Computed values

formula, symmetry, case, method, relaxation volume change ΔV_rel on pairing [Å^3], max. displacement of a matrix atom [Å], QTAIM atomic charge q(Al) [e], minimum Al-Mo distance [Å], distance of the aluminum atom from its nominal lattice position [Å], QTAIM atomic charge q(P) [e]
cubic Mo, "Im-3m, #229", "Al-P pair (Al on Mo's site and P on Mo's site), 108-site supercell, 4.47 Å apart, on lattice sites 4.46 Å apart, sharing 2 host neighbours", r2SCAN, -0.1, 0.05, 1.05, 2.76, 0.00, -1.01